Compound & Symmetry & Case & Method & Density of states within about 0.4 eV of the Fermi level [states/eV per atom] \\
\hline
Y$_3$Sc$_2$SiTe$_5$ & C2/m, No. 12 & -1.6% biaxial strain in the (010) plane & LDA & 0.297 \\